DFT results

Q: What does vdW-DF2 give for hexagonal PtSe<sub>2</sub> (platinum diselenide) (P6<sub>3</sub>/mmc, No. 194)?
A: The average DOS within approximately ±0.2 eV of the Fermi level is 0.604 states/eV per atom.

Q: What does rVV10 give for monoclinic PtTaNbTe<sub>6</sub> (Cm, No. 8) (+3% biaxial strain parallel to (001), zero out-of-plane strain)?
A: The average DOS within approximately ±0.2 eV of the Fermi level is 0.293 states/eV per atom, the E<sub>strained</sub> − E<sub>unstrained</sub> is 11.64 meV/atom and the average in-plane stress (tensile positive) is 1.981 GPa.

Task: estimate the MS-PBEl result for L12-ordered CoPt<sub>3</sub> (under uniaxial strain of -0.5% in the [001] direction).
Answer: average DOS within approximately ±0.2 eV of the Fermi level 1.359 states/eV per atom, ⟨v<sub>F</sub>⟩ 3.281 10⁵ m/s, spin polarization near the Fermi level -49.07 % and largest local magnetic moment (spin contribution) 2.183 μB
When unstrained CoPt3 (L1_2 ordered, Pm-3m) is measured, the ordered moment is 1.64 μB (for Co, bulk, chemically ordered, polarized neutron scattering).

Task: estimate the MS2 result for Fe2Pt7 (P-31m) (+1% uniaxial strain along [0001]).
Answer: average DOS within approximately ±0.2 eV of the Fermi level 0.829 states/eV per atom, spin polarization near the Fermi level -21.80 % and largest local magnetic moment (spin contribution) 3.250 μB

Task: estimate the TM result for cubic TaRhCoZn (F-43m, No. 216) (+3.6% isotropic strain within the (110) plane).
Answer: average DOS within approximately ±0.2 eV of the Fermi level 0.413 states/eV per atom, ⟨v<sub>F</sub>⟩ 2.826 10⁵ m/s, spin polarization near the Fermi level 80.82 % and largest local magnetic moment (spin contribution) 0.976 μB

Q: What does HSE06 hybrid DFT give for tetragonal Ti<sub>2</sub>NiZn<sub>5</sub> (I4/mmm, No. 139) (+1% biaxial strain parallel to (110), zero out-of-plane strain)?
A: The average DOS within approximately ±0.2 eV of the Fermi level is 0.485 states/eV per atom, the E<sub>strained</sub> − E<sub>unstrained</sub> is 2.108 meV/atom and the average in-plane stress (tensile positive) is 2.323 GPa.

Q: What does rev-vdW-DF2 give for monoclinic TiPtTe<sub>4</sub> (P2/m, No. 10) (external pressure of 1.5 GPa)?
A: The average DOS within approximately ±0.2 eV of the Fermi level is 0.641 states/eV per atom.

Task: estimate the HSE06 hybrid DFT result for SiTe2 (I4/mcm) (at 1.5 GPa).
Answer: average DOS within approximately ±0.2 eV of the Fermi level 0.201 states/eV per atom

Q: What does r2SCAN meta-GGA give for orthorhombic Zr<sub>2</sub>C<sub>3</sub> (Cmcm, No. 63)?
A: The average DOS within approximately ±0.2 eV of the Fermi level is 0.154 states/eV per atom.

Task: estimate the GGA-PBEsol result for tetragonal Ir<sub>2</sub>AgZn<sub>5</sub> (I4/mmm, No. 139).
Answer: average DOS within approximately ±0.2 eV of the Fermi level 0.373 states/eV per atom

Task: estimate the vdW-DF-cx result for tetragonal Mg<sub>4</sub>CuGa (I422, No. 97) (+0.8% isotropic strain within the (110) plane).
Answer: average DOS within approximately ±0.2 eV of the Fermi level 0.365 states/eV per atom and average in-plane stress (tensile positive) 0.866 GPa

Task: estimate the DFT-LDA result for tetragonal Y<sub>3</sub>Ru<sub>2</sub>Al (P4/mmm, No. 123).
Answer: average DOS within approximately ±0.2 eV of the Fermi level 0.524 states/eV per atom

Q: What does GGA-PBEsol give for Mn2AgAl3 (P4/mmm)?
A: The average DOS within approximately ±0.2 eV of the Fermi level is 0.511 states/eV per atom, the spin polarization near the Fermi level is -29.90 %, the G<sub>H</sub> is 58.53 GPa, the E<sub>VRH</sub> is 152.6 GPa, the elastic constant C<sub>11</sub> is 266.1 GPa and the elastic constant C<sub>12</sub> is 51.70 GPa.

Q: What does AM05 give for Pt2Si3 (P63/mmc) (at 4 GPa)?
A: The average DOS within approximately ±0.2 eV of the Fermi level is 0.272 states/eV per atom.

Task: estimate the GGA-PBEsol result for cubic Sr<sub>2</sub>FeCrSe<sub>6</sub> (Fm-3m, No. 225) (external pressure of 2 GPa).
Answer: average DOS within approximately ±0.2 eV of the Fermi level 0.909 states/eV per atom, spin polarization near the Fermi level 14.09 % and largest local magnetic moment (spin contribution) 2.721 μB

Task: estimate the PBEsol+SOC result for tetragonal Fe<sub>2</sub>NiAl<sub>3</sub> (P4/mmm, No. 123) (same cell size and shape as Fe<sub>2</sub>IrAl<sub>3</sub>).
Answer: average DOS within approximately ±0.2 eV of the Fermi level 0.815 states/eV per atom, largest local magnetic moment (spin contribution) 0.599 μB and largest absolute orbital contribution to an atom's magnetic moment 0.039 μB

Q: What does vdW-DF2 give for AuInSe2 (R-3m)?
A: The average DOS within approximately ±0.2 eV of the Fermi level is 0.215 states/eV per atom and the ⟨v<sub>F</sub>⟩ is 2.953 10⁵ m/s.

Q: What does BEEF-vdW give for tetragonal Sn<sub>4</sub>HgSeTe<sub>4</sub> (I4mm, No. 107)?
A: The average DOS within approximately ±0.2 eV of the Fermi level is 0.289 states/eV per atom.

Task: estimate the HSE06 hybrid DFT result for tetragonal RhAg<sub>6</sub> (I4/mmm, No. 139).
Answer: average DOS within approximately ±0.2 eV of the Fermi level 0.308 states/eV per atom, spin polarization near the Fermi level -23.74 % and largest local magnetic moment (spin contribution) 0.851 μB

Task: estimate the vdW-DF-cx result for beta-molybdenum digermanide (I4/mmm, No. 139) (under uniaxial strain of -1.5% in the [100] direction).
Answer: average DOS within approximately ±0.2 eV of the Fermi level 0.260 states/eV per atom, ⟨v<sub>F</sub>⟩ 3.963 10⁵ m/s, E<sub>strained</sub> − E<sub>unstrained</sub> 2.895 meV/atom and uniaxial stress (+ tensile, − compressive) -4.072 GPa

Q: What does WC give for CrS (P63/mmc) (-1.2% biaxial strain in the (0001) plane)?
A: The average DOS within approximately ±0.2 eV of the Fermi level is 0.624 states/eV per atom, the ⟨v<sub>F</sub>⟩ is 3.129 10⁵ m/s and the largest local magnetic moment (spin contribution) is 2.301 μB.
In experiments on unstrained CrS (monoclinic, C2/c), the ordered moment is 3.4 μB (for Cr, neutron diffraction).

Task: estimate the optB86b-vdW result for Na2NiH4 (I4/mmm).
Answer: average DOS within approximately ±0.2 eV of the Fermi level 0.141 states/eV per atom

Q: What does MS2 give for MgCdTeSe (P4/mmm)?
A: The average DOS within approximately ±0.2 eV of the Fermi level is 0.122 states/eV per atom.

Q: What does rev-vdW-DF2 give for 1T-Nb<sub>2</sub>CS<sub>2</sub> ([1-100]–[0001] shear strain: +2.25%)?
A: The average DOS within approximately ±0.2 eV of the Fermi level is 0.289 states/eV per atom, the E<sub>strained</sub> − E<sub>unstrained</sub> is 0.545 meV/atom and the τ is 0.489 GPa.

Task: estimate the GGA-PBEsol result for tetragonal Ba<sub>2</sub>LiAg<sub>3</sub>In<sub>4</sub> (P-4m2, No. 115).
Answer: average DOS within approximately ±0.2 eV of the Fermi level 0.726 states/eV per atom

Task: estimate the WC result for Co2NiGa (P4/mmm).
Answer: average DOS within approximately ±0.2 eV of the Fermi level 1.248 states/eV per atom, ⟨v<sub>F</sub>⟩ 1.751 10⁵ m/s, spin polarization near the Fermi level -78.08 % and largest local magnetic moment (spin contribution) 1.441 μB

Task: estimate the AM05 result for CrB-type niobium monoboride (Cmcm, No. 63) (+3% isotropic strain within the (010) plane).
Answer: average DOS within approximately ±0.2 eV of the Fermi level 0.239 states/eV per atom and ⟨v<sub>F</sub>⟩ 5.421 10⁵ m/s

Q: What does GGA-PBEsol give for ZrCoNiZn (F222) (-1.5% biaxial strain in the (110) plane) (remark: doubtful: it relaxed to a cell whose proportions differ from the given one's by over 8%)?
A: The average DOS within approximately ±0.2 eV of the Fermi level is 0.754 states/eV per atom, the ⟨v<sub>F</sub>⟩ is 3.353 10⁵ m/s, the E<sub>strained</sub> − E<sub>unstrained</sub> is 0.464 meV/atom and the average in-plane stress (tensile positive) is -0.440 GPa.

Q: What does DFT-LDA give for orthorhombic MoRu<sub>2</sub>Al<sub>6</sub> (Fmmm, No. 69)?
A: The average DOS within approximately ±0.2 eV of the Fermi level is 0.698 states/eV per atom.

Q: What does GGA-PBEsol give for L10 PdHg?
A: The average DOS within approximately ±0.2 eV of the Fermi level is 0.267 states/eV per atom and the ⟨v<sub>F</sub>⟩ is 10.03 10⁵ m/s.

Q: What does r2SCAN+D3(BJ) give for rhombohedral TaS<sub>2</sub> (tantalum disulfide) (R-3m, No. 166) (+2% strain along the [0001] axis, no transverse cell relaxation)?
A: The average DOS within approximately ±0.2 eV of the Fermi level is 0.504 states/eV per atom, the E<sub>strained</sub> − E<sub>unstrained</sub> is 1.029 meV/atom and the uniaxial stress (+ tensile, − compressive) is 0.907 GPa.

Task: estimate the MS-PBEl result for A15 V<sub>3</sub>Au (+1% strain along the [001] axis, no transverse cell relaxation).
Answer: average DOS within approximately ±0.2 eV of the Fermi level 1.582 states/eV per atom, E<sub>strained</sub> − E<sub>unstrained</sub> 1.365 meV/atom and uniaxial stress (+ tensile, − compressive) 3.144 GPa